Q: What does PBEsol on HSE06 geometries give for Y on Si's site in beta-Si3N4 [P63/m] (charge 0, spin 1/2, about Cs symmetry, nucleus: Si with 4 N at 1.73 to 1.75 Å, 3.32 Å from the atom with the most spin, mean of 4 alike) (remark: the isotropic part lacks core polarization)?
A: The isotropic hyperfine interaction with the ²⁹Si nucleus is 4.06 MHz and the anisotropic ²⁹Si hyperfine constant b (A∥ = a + 2b) is -0.36 MHz.

Q: What does transition-state theory with Eckart tunneling on PBE0-D3(BJ)//ωB97X-D3(BJ) give for NbCl₅ + SiH₃N(CH₃)₂ → Nb(N(CH₃)₂)Cl₄ + SiH₃Cl (ligand exchange, gas phase) (remark: not checked against measurements)?
A: The log₁₀[k_∞(100 °C)/(cm³ molec⁻¹ s⁻¹)] is -19.0, the log₁₀[k_∞(200 °C)/(cm³ molec⁻¹ s⁻¹)] is -18.4, the log₁₀[k_∞(300 °C)/(cm³ molec⁻¹ s⁻¹)] is -18.0 and the log₁₀[k_∞(400 °C)/(cm³ molec⁻¹ s⁻¹)] is -17.6.

Q: What does optB86b-vdW give for an antiparallel bilayer of HfS2 in AbC AcB stacking (at -4% biaxial strain, sites lettered from the bottom, anions in capitals) (remark: not checked against measurements; sensitive to the choice of valence shells)?
A: The interlayer gap Δz between the interfacial atomic planes is 3.013 Å.

Task: estimate the RPBE on rescaled rev-vdW-DF2 geometries result for Ta substituting for one Nb atom in the first layer of the Nb(110) surface (remark: the same calculation in rev-vdW-DF2 missed its lab check on pure metals).
Answer: substitution energy E_sub (Ta on the Nb site, elemental solid reference states) 0.16 eV and ΔE_seg (this site minus the equivalent site at 4.6 Å depth) 0.18 eV

Q: What does DFT (r2SCAN) give for a vacancy of O next to a vacancy of Zn in wurtzite ZnO [P63mc] (in its lowest form at each charge) (remark: not checked against measurements)?
A: The lowest principal value of the force dipole tensor at defect charge q = 0 (positive when it dilates the crystal) is 6.0 eV, the second-largest principal component of the elastic dipole tensor for charge state 0 (positive if the defect expands the lattice) is 7.0 eV and the P_1 in the 0 charge state (elastic dipole principal values ordered P_1 ≥ P_2 ≥ P_3, positive for dilatation of the crystal) is 7.3 eV.

Task: estimate the hybrid DFT (HSE06) result for nitrogen incorporated on the oxygen sublattice in α-quartz SiO₂ [P3₂21] (total magnetic moment 2 μB for q = +1 and 1 μB for q = 0) (remark: such values missed their lab check).
Answer: reorganisation energy λ for q = +1, starting at the q = 0 equilibrium geometry 1.36 eV, S_HR in charge state +1, from the geometry of charge state 0 27, effective vibrational energy ħΩ of the charge +1 state along the +1/0 configuration coordinate 42 meV, reorganisation energy λ for q = 0, starting at the q = +1 equilibrium geometry 1.60 eV, S_HR in charge state 0, from the geometry of charge state +1 30 and effective vibrational energy ħΩ of the charge 0 state along the +1/0 configuration coordinate 46 meV

Task: estimate the r2SCAN+rVV10 result for the reaction SiCl2(g) → SiCl2* (addition to dangling bonds; the Si atom bridges the two sites) at the two atoms of the upper terrace's last dimer (bare Si and bare Si) on clean Si(001)-(2×1) with rebonded SB steps (in-plane supercell area 4.73 nm²) (remark: the steps were kept buckled, though a level form with spins is lower in some methods).
Answer: minimum length of the two newly formed Si-Si bonds in the product state 2.32 Å and larger of the two new Si–Si bond distances in the product structure 2.32 Å

Task: estimate the r2SCAN ΔSCF result for a Zn atom (neighbours O at 1.92, 1.96 and 1.98 Å; H at 1.62 Å; nearest metal Zn at 2.74 Å; 1.62 Å from the defect) at interstitial H (charge -1; as H on metal; nearest metals Zn at 1.6 Å, Zn at 1.7 Å, Ga at 3.7 Å, In at 3.8 Å and Zn at 3.9 Å) in underdense amorphous InGaZnO₄ of density 4.75 g/cm³ (remark: not checked against measurements; a learned potential made the glass; usually not the lowest form at this charge; includes a lasting rearrangement of the glass; without the cell's charged background, about 0.2 eV higher per unit of positive charge).
Answer: XPS chemical shift ΔE_b of the Zn 2p level relative to its mean in the defect-free film -0.24 eV

Q: What does DFT (r2SCAN) give for interstitial C at the coincidence interface of Si-terminated NiSi2(111) with Ti-terminated TiN(111) (solute at its lowest-energy site, one per 0.88 nm², with TiN strained -2.8% and -2.8% to fit a 7:12 surface-cell match at 10.9° rotation) (remark: an idealized interface, with no sites tried inside the TiN)?
A: The shortest C-Si distance from the solute is 1.79 Å, the shortest C-Ti distance from the solute is 1.96 Å, the shortest C-Ni distance from the solute is 1.98 Å, the Bader charge of the C solute is -2.04 e and the Voronoi cell volume of the C solute is 9.9 Å^3.

Q: What does harmonic transition-state theory on optB88-vdW//rev-vdW-DF2 give for breakdown of Ir(CH₂CHCH₂)₃ already adsorbed on iridium (111) into Ir(CH₂CHCH₂)₂* and CH₂CHCH₂* (remark: the same calculation in rev-vdW-DF2 missed its lab check on barriers; only an estimate, as no saddle converged)?
A: The log10 of the rate constant of the forward reaction in s⁻¹ at 200 °C is 10.4, the log10 of the rate constant of the forward reaction in s⁻¹ at 300 °C is 10.8, the log10 of the rate constant of the forward reaction in s⁻¹ at 400 °C is 11.0, the common logarithm of the rate constant of the back reaction in s⁻¹ per site, at 300 °C and unit coverages is -15.5 and the log10 of the reactive sticking coefficient at 300 °C is 0.0.

Q: What does ωB97M-V//ωB97X-D3(BJ) give for gaseous HfCp2(NH2)2 (name: diamidobis(cyclopentadienyl)hafnium) (remark: more diffuse functions might bind the anion more; the ion is at best metastable)?
A: The Hf 5d weight in the excess-electron MO of the relaxed anion is 56 %, the C 2p weight in the excess-electron MO of the relaxed anion is 27 %, the H 1s weight in the excess-electron MO of the relaxed anion is 5 %, the fraction of the relaxed anion's excess-electron orbital outside the occupied free-atom shells is 7 % and the RMS orbital radius of the additional electron in the relaxed negative ion is 2.1 Å.

Q: What does ωB97X-D3(BJ) give for the gas-phase transition state leading from HF and cyclic OSiH₂OSiH₂ to HOSiH₂OSiH₂F (singlet path; second reactant: a molecular model of a siloxane ring of two Si; surface modeled: silica)?
A: The length of the breaking H–F bond is 1.24 Å, the H–F Mayer BO (bond being broken) is 0.40, the length of the breaking Si–O bond is 1.82 Å, the Si–O Mayer BO (bond being broken) is 0.74, the r_H–O (forming bond) is 1.13 Å and the MBO(H···O) for the bond being formed is 0.53.